Compound, Symmetry, Case, Method, Net spin on the atom (in its Voronoi cell) [electrons]
diamond cubic silicon, "Fd-3m, #227", "Ir_Si defect, charge 0, spin 1/2, about C3v symmetry, nucleus: Si with 4 Si at 2.35 to 2.36 Å, 5.86 Å from the atom with the most spin, mean of 3 alike", PBEsol on HSE06 geometries, 0.023